First-principles data

With DFT-r2SCAN, we obtain for scheelite-type YVO4 [I41/a] an average on-site force constant of Y of 190 N/m, an average on-site force constant of V of 725 N/m and an average on-site force constant of O of 234 N/m.
Calculations on Ca2MgSn3Te6 [No. 12] with r2SCAN+rVV10 yield an average on-site force constant of Ca of 64 N/m, an average on-site force constant of Mg of 32 N/m, an average on-site force constant of Sn of 45 N/m and an average on-site force constant of Te of 61 N/m.
Calculations on double perovskite Ca2MgWO6 with DFT-r2SCAN yield an average on-site force constant of Ca of 123 N/m, an average on-site force constant of Mg of 172 N/m, an average on-site force constant of W of 653 N/m and an average on-site force constant of O of 218 N/m.
With DFT-r2SCAN, we obtain for LuY15O24 [No. 5] an average on-site force constant of Lu of 250 N/m, an average on-site force constant of Y of 249 N/m and an average on-site force constant of O of 165 N/m.
With DFT-r2SCAN, we obtain for BaNd2ZnS5 [No. 140] an average on-site force constant of Ba of 48 N/m, an average on-site force constant of Nd of 117 N/m, an average on-site force constant of Zn of 123 N/m and an average on-site force constant of S of 102 N/m.
Calculations on K3BP2 [C2/c] with r2SCAN+rVV10 yield an average on-site force constant of K of 29 N/m, an average on-site force constant of B of 299 N/m and an average on-site force constant of P of 167 N/m.
With DFT-r2SCAN, we obtain for Zr11Os4 [No. 225] an average on-site force constant of Zr of 135 N/m and an average on-site force constant of Os of 155 N/m.
Calculations on Sr2ScGaSe5 [No. 36] with r2SCAN+rVV10 yield an average on-site force constant of Sr of 70 N/m, an average on-site force constant of Sc of 114 N/m, an average on-site force constant of Ga of 153 N/m and an average on-site force constant of Se of 101 N/m.
Calculations on Cs2LiPO4 [No. 36] with DFT-r2SCAN yield an average on-site force constant of Cs of 44 N/m, an average on-site force constant of Li of 75 N/m, an average on-site force constant of P of 978 N/m and an average on-site force constant of O of 296 N/m.
Calculations on Nd2HgO4 [No. 12] with DFT-r2SCAN yield an average on-site force constant of Nd of 216 N/m, an average on-site force constant of Hg of 253 N/m and an average on-site force constant of O of 159 N/m.
Calculations on La3MgAlSe7 [No. 173] with r2SCAN+rVV10 yield an average on-site force constant of La of 103 N/m, an average on-site force constant of Mg of 78 N/m, an average on-site force constant of Al of 179 N/m and an average on-site force constant of Se of 101 N/m.
With r2SCAN+U, we obtain for NiV2O6 [No. 12] an average on-site force constant of Ni of 152 N/m, an average on-site force constant of V of 640 N/m and an average on-site force constant of O of 255 N/m.
With r2SCAN+rVV10, we obtain for MgHgSe2 [No. 31] an average on-site force constant of Mg of 97 N/m, an average on-site force constant of Hg of 69 N/m and an average on-site force constant of Se of 112 N/m.
Calculations on Bi3O4F [No. 13] with DFT-r2SCAN yield an average on-site force constant of Bi of 242 N/m, an average on-site force constant of O of 162 N/m and an average on-site force constant of F of 34 N/m.
With DFT-r2SCAN, we obtain for stannite Cu2MnSnSe4 [I-42m] an average on-site force constant of Cu of 59 N/m, an average on-site force constant of Mn of 94 N/m, an average on-site force constant of Sn of 168 N/m and an average on-site force constant of Se of 123 N/m.
With DFT-r2SCAN, we obtain for orthorhombic perovskite NdScO3 an average on-site force constant of Nd of 208 N/m, an average on-site force constant of Sc of 272 N/m and an average on-site force constant of O of 166 N/m.
Calculations on MgCdGe2As4 [No. 82] with r2SCAN+rVV10 yield an average on-site force constant of Mg of 98 N/m, an average on-site force constant of Cd of 92 N/m, an average on-site force constant of Ge of 184 N/m and an average on-site force constant of As of 157 N/m.
With DFT-r2SCAN, we obtain for Ca4PtO6 [No. 167] an average on-site force constant of Ca of 131 N/m, an average on-site force constant of Pt of 705 N/m and an average on-site force constant of O of 172 N/m.
With DFT-r2SCAN, we obtain for Zr4Fe4Si7 [No. 139] an average on-site force constant of Zr of 198 N/m, an average on-site force constant of Fe of 205 N/m and an average on-site force constant of Si of 162 N/m.
With DFT-r2SCAN, we obtain for AuGaCr4S8 [No. 216] an average on-site force constant of Au of 64 N/m, an average on-site force constant of Ga of 149 N/m, an average on-site force constant of Cr of 191 N/m and an average on-site force constant of S of 160 N/m.
With r2SCAN+rVV10, we obtain for CuPtS4 [No. 15] an average on-site force constant of Cu of 113 N/m, an average on-site force constant of Pt of 252 N/m and an average on-site force constant of S of 181 N/m.
With r2SCAN+U, we obtain for distorted infinite-layer CaFeO2 an average on-site force constant of Ca of 129 N/m, an average on-site force constant of Fe of 186 N/m and an average on-site force constant of O of 151 N/m.
Calculations on MgMnP2O7 [No. 5] with r2SCAN+U yield an average on-site force constant of Mg of 156 N/m, an average on-site force constant of Mn of 136 N/m, an average on-site force constant of P of 1019 N/m and an average on-site force constant of O of 367 N/m.
Calculations on NbO2 [C2] with DFT-r2SCAN yield an average on-site force constant of Nb of 450 N/m and an average on-site force constant of O of 201 N/m.
Calculations on γ-NaAlO2 with DFT-r2SCAN yield an average on-site force constant of Na of 64 N/m, an average on-site force constant of Al of 468 N/m and an average on-site force constant of O of 271 N/m.
With r2SCAN+U, we obtain for LiVPO4 [No. 63] an average on-site force constant of Li of 67 N/m, an average on-site force constant of V of 222 N/m, an average on-site force constant of P of 1016 N/m and an average on-site force constant of O of 342 N/m.
With r2SCAN+rVV10, we obtain for Mo2TeSeS2 [No. 156] an average on-site force constant of Mo of 339 N/m, an average on-site force constant of Te of 186 N/m, an average on-site force constant of Se of 192 N/m and an average on-site force constant of S of 188 N/m.
Calculations on MgCdTe2 [No. 156] with r2SCAN+rVV10 yield an average on-site force constant of Mg of 80 N/m, an average on-site force constant of Cd of 78 N/m and an average on-site force constant of Te of 97 N/m.
With DFT-r2SCAN, we obtain for CsNaHfO3 [No. 63] an average on-site force constant of Cs of 47 N/m, an average on-site force constant of Na of 50 N/m, an average on-site force constant of Hf of 494 N/m and an average on-site force constant of O of 180 N/m.
With DFT-r2SCAN, we obtain for Mn4Al13Si4 [No. 216] an average on-site force constant of Mn of 223 N/m, an average on-site force constant of Al of 108 N/m and an average on-site force constant of Si of 189 N/m.
With DFT-r2SCAN, we obtain for BaB2Se6 [No. 64] an average on-site force constant of Ba of 30 N/m, an average on-site force constant of B of 217 N/m and an average on-site force constant of Se of 149 N/m.
With DFT-r2SCAN, we obtain for Ca3Ta2O8 [No. 64] an average on-site force constant of Ca of 142 N/m, an average on-site force constant of Ta of 793 N/m and an average on-site force constant of O of 229 N/m.